GLLB-SC predicts that GaNOZn (space group Pmc2_1) has a theoretical direct gap E_g,dir of 2.543 eV. rVV10 predicts that RhIr2Mg3 (space group P4/mmm) (on the lattice of RhNi2Mg3) has a theoretical E_g of 0.00 eV. r²SCAN gives NiP4Pd3Ru4 (space group P-43m) a lowest zone-center optical phonon frequency (negative if imaginary) of 90.93 cm-1. LDA predicts that AlGaInP4Y (space group Pm) has a theoretical direct gap E_g,dir of 1.111 eV. GGA-PBEsol gives ordered In0.2Al0.8N (space group Imm2) an isotropic aggregate V_S of 4.882 km s⁻¹ and a θ_D from elastic constants of 720.0 K. HSE gives Co2Pb2Sr (space group I4/mmm) (constrained to the SrCo2Sn2 lattice) a lowest zone-center optical phonon frequency (negative if imaginary) of 71.66 cm-1. rVV10 predicts that C4Te6 (space group P2_1/c) has a V/N of 27.5 A^3/atom. HSE predicts that BrCl3Li2Zn (space group Cm) has a theoretical E_g of 5.55 eV. r²SCAN predicts that B3Pt2 (space group P6_3/mmc) (remark: doubtful: two programs disagree under PBEsol) has a calculated density of 13.04 g/cc and a c-axis lattice parameter of 13.55 Å. PET-OMAD-S+D3(BJ) (machine-learned potential) gives Cl3Cs2Tl (space group Immm) ((001) plane strained biaxially by +1.5%) (remark: without LO-TO splitting) a highest phonon wavenumber at q = 0 (without LO–TO splitting) of 135 cm-1. N12 gives CaIn4Zn2 (space group I4/mmm) an E_f of -0.09 eV atom⁻¹. r2SCAN+D3(BJ) predicts that silver tetrachloroaurate (AgAuCl4) (space group C2/c) ((001) plane strained biaxially by +1%) has a strain energy per atom of 0.235 meV/atom and a mean in-plane stress (negative in compression) of 0.153 GPa. GAM predicts that LuBr2Cl (space group P1) has a ⟨ε_∞⟩ of 3.289 and a long-wavelength refractive index n_∞ averaged over polarisation directions of 1.814. GGA-PBEsol predicts that GeInSb2 (space group R-3m) has a density of electronic states g(E) within roughly 0.2 eV on either side of the Fermi level of 0.508 states/eV per atom, an avg. Fermi velocity v_F of 9.952 10⁵ m/s, a shear modulus (VRH average) of 22.36 GPa, a polycrystalline Young's modulus (Hill) of 59.87 GPa, a second-order elastic constant C11 of 94.52 GPa and a second-order elastic constant C12 of 37.52 GPa. r²SCAN predicts that quartz-type aluminum arsenate ((0001) plane strained biaxially by +0.75%) has a strain energy per atom of 0.324 meV/atom and a mean in-plane stress (negative in compression) of 0.497 GPa. GW (G0W0@r2SCAN) predicts that BaO9Sn2Sr2Zr (space group P3m1) has a theoretical direct gap E_g,dir of 5.426 eV.